DFT results

TiTaRu2 (space group Fm-3m), at 12 GPa
functional: revPBE
remark: without LO-TO splitting
ω_max(Γ): 235 cm-1